Calculated properties

PBEsol on HSE06 geometries gives vanadium (V, which isn't a vacancy) on Ge's site in diamond-cubic Ge [Fd-3m] (at the measured lattice, charge -1, spin 1, about Td symmetry, nucleus: Ge with 4 Ge at 2.44 to 2.45 Å, 4.02 Å from the atom with the most spin, mean of 12 alike) (remark: the isotropic part lacks core polarization) an isotropic ⁷³Ge hyperfine coupling a of -5.99 MHz and an axial ⁷³Ge hyperfine coupling b (A∥ = a + 2b) of -0.02 MHz.

B3LYP-D4/C-PCM with 12 explicit outer waters gives [MoO2(C3H2O4)(C3H3O4)(OH)]²⁻(aq) (octahedral, singlet, ligand bound by 3 carboxyl O, protonated at carboxyl O; ligand, in any protonation state: malonate) a mean bond length from Mo to the ligand's carboxyl O of 2.171 Å, a mean bond length from Mo to oxo of 1.712 Å, a mean bond length from Mo to hydroxide of 1.900 Å, a number of hydrogen bonds donated to the outer waters of 0.00 and a number of hydrogen bonds accepted from the outer waters of 8.

HSE predicts that interstitial C near the interface of nitrided SiO2 on the polar faces of 4H-SiC (5.6 Å into the amorphous SiO2 from interface 2, the C face, (000-1), of 4H-SiC against nitrided SiO2, bonded to 2 O + 1 Si at charge +2, bonded to 1 O + 2 Si at charge -2) (remark: one site in one model; shallow levels aren't counted; includes a wider rearrangement of the stack; its rebonding leaves an atom further out short of a bond; involves a charge that breaks a bond of the interface's own; the defect moves or rebonds away from this site) has a stable charge with the Fermi level at the VBM of 4H-SiC of 2 e and a stable charge with the Fermi level at the CBM of 4H-SiC of -2 e.

r2SCAN ΔSCF on r2SCAN+rVV10 geometries gives a C atom (bonded to 3 H and C; 0.6 Å above the adsorbate-free surface's top heavy atom; one of 2 alike) of intact adsorbed AlEt3 on amorphous HfO2 with a surface fluorine density of 6.7 nm⁻² (surface concentration Γ = 0.84 nm⁻²) (remark: not checked against measurements; one small patch, and a learned potential made the glass; the surface is metastable, as it has a lower form) a core-level C 1s binding-energy shift (relative to C bonded to 3 H and C in gaseous AlEt3) of -0.48 eV, an initial-state part of the C 1s shift (relative to C bonded to 3 H and C in gaseous AlEt3) of 0.57 eV and a final-state (screening) part of the C 1s shift (relative to C bonded to 3 H and C in gaseous AlEt3) of -1.05 eV.

r2SCAN on r2SCAN+rVV10 geometries gives the adsorbed product of the step Ti(OiPr)4 → Ti(OiPr)3* + OiPr* on bare (10-10) facet of hexagonal wurtzite ZnO (surface concentration Γ = 0.75 nm⁻²) (remark: the product may have lower forms) a shift of the vacuum level by the adsorbate (relative to the adsorbate-free surface) of -1.11 eV.

DD-PBE0 on HSE06 geometries gives Si incorporated on the Al sublattice paired with Hf incorporated on the Al sublattice in w-AlN (charge -1, spin 1/2, about Cs symmetry, nucleus: N with 1 Si at 1.85 Å, 3 Al at 1.86 to 1.93 Å and 1 Hf at 2.93 Å, 2.93 Å from the atom with the most spin) an isotropic ¹⁴N hyperfine coupling a of 2.87 MHz, an axial ¹⁴N hyperfine coupling b (A∥ = a + 2b) of 1.34 MHz, a quadrupole coupling eQVzz/h of ¹⁴N of 0.74 MHz and a net spin on the atom (in its Voronoi cell) of 0.042 electrons.

r2SCAN+rVV10 gives the band of the Si-O stretch of OH bonded to Si (mixed with the bend of OH bonded to Si; motion of the slab's own bonds; 8 modes per cell) at the reacting site before the step O-H* + HfBr4 → O-HfBr3* + HBr on α-cristobalite SiO2(101) surface with 4.9 single silanol groups per nm² (cell area 1.6 nm²) (remark: such values missed their lab check in r2SCAN+rVV10) a harmonic wavenumber of the band's lowest mode of 890 cm-1, a harmonic wavenumber of the band's highest mode of 957 cm-1, a harmonic wavenumber (as seen by a field normal to the surface) of 926 cm-1 and a harmonic wavenumber (as seen by a field parallel to the surface) of 914 cm-1.

r²SCAN predicts that a (10-10)-oriented surface of Al3Pd2 [P-3m1, trigonal] (D513 structure, 18.2 Å slab, cut between atomic planes 1.22 Å apart, with Al outermost on one side and Pd and Al on the other, reconstructed in a cell of 5.16 × 8.43 Å, on the side cut with Al outermost, for the Pd atom 1.34 Å below the outermost atom) has a Bader charge of -2.26 e and a shortest Pd-Al distance of 2.53 Å.

LC-ωPBE-D3(BJ)/SMD//B3LYP-D4 with no outer waters predicts that the aqueous conversion of [Cd(C2H8N2)(OH)(H2O)2]⁺ (distorted trigonal bipyramidal, singlet, ligand bound by 2 amine N) to [Cd(C2H8N2)(OH)]⁺ (trigonal planar, singlet, ligand bound by 2 amine N) (balanced by liquid water; ligand, in any protonation state: ethylenediamine) (remark: not checked against measurements) has a standard Gibbs energy change at 25 °C of 5.9 kJ/mol.

r2SCAN ΔSCF gives a Ta atom (bonded to 5 O at 1.83 to 2.14 Å; 2.4 Å from the defect's centre; 3.3 Å into the amorphous Ta2O5 from the electrode's outer plane) at an O vacancy (1.9 Å into the amorphous Ta2O5 from the electrode's outer plane) in a stack of amorphous Ta2O5 between TiN(001) electrodes with 5.2 more O per nm² (remark: atoms' shifts narrowly missed their lab check; one small model of the interface; a lower structure may be missing; a final state screened by an electron from the metal, up to 1 eV under the poorly screened one; the oxide's binding energies are probably too high) a difference of the Ta 4f binding energy from that of gaseous TaF5 (the solid's counted from the Fermi level, and the gas's from the vacuum level) of -10.27 eV.

GGA-PBEsol predicts that Hf0.5Zr0.5O2 in space group Pca2₁ (No. 29) (epitaxial constraint: polar phase (101), biaxial strain -3%, orientation of lowest energy for this phase, 1 SQS, Hf16Zr16O64) (remark: not checked against measurements) has an energy relative to the polar Pca21 film of 0.0 meV per formula unit.

transition-state theory on PBEsol with r2SCAN+rVV10's prefactor predicts that a single adatom of Ni at a step of type A (square microfacet) on Ag(111) (remark: the same calculation in r2SCAN+rVV10 missed its lab check on barriers; functionals disagree on its spin; the prefactor is assumed, and may be tenfold off) has a rate per path of descending the step by exchange (25 °C) of 6.5e+08 s⁻¹, a rate per path of descending the step by exchange (100 °C) of 3.3e+09 s⁻¹, a rate per path of descending the step by exchange (250 °C) of 2.1e+10 s⁻¹ and a rate per path of descending the step by exchange (400 °C) of 5.8e+10 s⁻¹.

r²SCAN predicts that a P monovacancy paired with N incorporated on the P sublattice in zinc-blende InP (charge -1, atom: In with 1 N at 2.28 Å, 2 P at 2.63 to 2.76 Å and 1 In at 3.10 Å, 2.3 Å from the defect) has a Bader charge of In (ground state) of 0.68 e and a change in the Bader charge of In (from the perfect crystal) of -0.14 e.

PBEsol ΔSCF on r2SCAN+rVV10 geometries predicts that a Zn atom (in C2H5Zn; bonded to C, and to 2 Cl of the surface) of reacted ZnEt2 (split into C2H5ClZn (with Cl from the slab, on Cl) and C2H5 (on Ge)) on Si0.5Ge0.5(100)-2×1 with 1 ML of Cl (one on every dimer atom) (surface concentration Γ = 0.82 nm⁻²) (remark: its lab check passed, but had no case like this; one random arrangement of the alloy; its calibration, in a metal, may not carry over; other products may be lower) has a core-level Zn 2p3/2 binding energy (from the vacuum level of the adsorbate-free surface, calibrated to one measured line) of 1027.81 eV.

transition-state theory with Eckart tunneling on ωB97M-V//ωB97X-D3(BJ) predicts that the gas-phase reaction HF + SiCl(OSiH3)3 → HCl + SiF(OSiH3)3 (second reactant: a molecular model of a chloride; surface modeled: silica) (remark: not checked against measurements) has a log10 of the reaction probability per collision (100 °C, high-pressure limit) of -20.1, a log10 of the reaction probability per collision (200 °C, high-pressure limit) of -16.9, a log10 of the reaction probability per collision (300 °C, high-pressure limit) of -14.7 and a log10 of the reaction probability per collision (400 °C, high-pressure limit) of -13.1.

r2SCAN+rVV10 predicts that the reaction O-H* + GeH4 → O-GeH3* + H2 (first ligand exchange) on hydroxylated α-Al2O3(0001), with 15.3 bridging OH per nm² (1.37 nm² supercell) (remark: charges from the smooth valence density) has a Bader charge of the reacting Ge atom at the transition state of 1.57 e.